GdPS (Pnma, #62), I substitutional on S (IS) (site 2 of 2), substitution level 1/16 | PBEsol (remark: doubtful) | net spin magnetic moment per cell: 112.1 μ_B | largest local spin magnetic moment μ_spin: 6.956 μ_B
UNCl (P4/nmm, #129), S substitutional on N (SN), substitution level 1/8 | OFR2 | net spin magnetic moment per cell: 17 μ_B | largest local spin magnetic moment μ_spin: 2.227 μ_B